Calculated properties

Ir3Ta (I4/mmm, #139)
functional: DFT-HSE06
ΔE_f: -0.77 eV atom⁻¹

Pt2WMoNbSi6 (P1, #1), P1 chemical order, 0% hetero-pairs
functional: DFT-HSE06
remark: doubtful: it includes the strain energy of another functional's geometry
ΔE_f: -0.35 eV atom⁻¹